Σ19 (331)[1-10] symmetric tilt grain boundary in fcc Rh; r2SCAN meta-GGA; min. Rh-Rh interatomic distance, d$_{min}$ 2.48 Å